Calculated properties

HSEsol run on BaLaFeBiO6 (space group Cm), neutral O vacancy (site 2 of 4), 30-atom cell finished: M_tot per cell = 12 μ_B, maximum local spin moment = 4.016 μ_B
r²SCAN run on Ga2B3N5 (space group Cm), neutral Ga vacancy (site 2 of 2), 30-atom cell finished: M_tot per cell = 3.001 μ_B, maximum local spin moment = 0.518 μ_B